Calculations on orthorhombic calcium stannate with HSE06 yield a computed largest gap near EF of 4.229 eV and a computed HOMO-LUMO energy gap ΔEHL of 4.229 eV. When it is measured, the optical gap is 4.44 eV (perovskite).

Calculations on the 2H delafossite silver aluminate (101̄0) surface (7.5 Å thin film) with AM05 yield a computed smallest valence-to-conduction band gap at the same k-point of 2.250 eV.

With r2SCAN, we obtain for Hf₄TiC₅ (space group I4/m) a V/N of 12.1 Å3/atom.

Calculations on the Cd₅S₂Se₃ (100) surface (space group C2) (18.9 Å thin film) with HSE06 yield an E_vac − E_CBM of 4.82 eV.

Calculations on the (001) surface of TiV (space group P4/nmm) (12.9 Å film) with r2SCAN yield an E_surf of 1.53 J/m².

Calculations on a two-dimensional structure of NbSn₂S₄Se₂ (space group C2/m) (1-layer slab) with HISS (remark: doubtful) yield a WF of 5.75 eV.

Calculations on a neutral potassium-on-cesium antisite in CsK₂RhO₂ (space group I4/mmm) (30 atoms per supercell, pure elements as reference) with MACE-MPA-0 (machine-learned potential) yield an energy of formation of -0.01 eV.

With SevenNet-l3i5 (machine-learned potential), we obtain for Sc₃RhAl₃Si₂ (space group P6̄2m) an elastic constant C44 of 56.21 GPa, a Poisson's ratio (Hill) of 0.326, a vL (polycrystal) of 6.475 km/s, a polycrystalline transverse sound velocity of 3.289 km/s and a Debye temperature from elastic wave velocities of 425.7 K.

With r2SCAN+SOC, we obtain for the V₃GaC (110) surface (space group Cmcm) (5.7 Å thin film) a density of states within about 0.2 eV of the Fermi energy of 0.844 states/eV per atom.

With r2SCAN, we obtain for Sc₆SbSe₅ (space group C2/m) an a of 6.782 angstrom, a unit-cell parameter b of 11.73 angstrom and a unit cell dimension c of 6.785 angstrom.

With DD-PBE0, we obtain for Rb2MgSnTe4 (space group I-42m) a computed E_gap of 1.96 eV.

Calculations on a film, in (001) orientation, of Ta₃Mo₄ (~11 Å thick ({100} of the parent cubic lattice)) with PBEsol yield a WF of 4.00 eV.

Calculations on a neutral lanthanum-on-iron antisite (7-fold site) in LaFe₃Ge₂ (space group P6₃/mmc) (36 atoms/cell) with HSE06 yield a density of states within about 0.4 eV of the Fermi energy of 0.392 states/eV per atom, a spin polarisation in the vicinity of the Fermi level of -13.68 % and a max. atomic spin moment ms of 3.049 μ_B.

Calculations on Rh₃CuAl₄ (space group Pmmm) with r2SCAN yield a density of states within about 0.4 eV of the Fermi energy of 0.346 states/eV per atom.

Calculations on the discandium carbide (112̄0) surface (space group P3̄m1) (6.6 Å thin film) with HSE06 yield a computed E_gap of 0.00 eV.

Calculations on Fr₂HCl (space group R3̄m) with r2SCAN yield an E_f of -1.17 eV atom⁻¹.